DFT results

r2SCAN meta-GGA predicts that the (1 0 0) surface plane of TiPd3 in I4/mmm, #139 (t_film = 3.9 Å) has an E_surf of 1.94 J/m^2.